- zinc scandium aluminum selenide (Zn₂ScAlSe₅) (R3m): optB86b-vdW D_calc 4.65 g/cc, signed distance to the hull of all other phases (positive above) 83 meV atom⁻¹
- chromium iridium sulfide (Cr₃IrS₆) (R3̄): r2SCAN meta-GGA D_calc 5.25 g/cc, signed distance to the hull of all other phases (positive above) 41 meV atom⁻¹, crystal binding energy relative to isolated atoms 4.40 eV per atom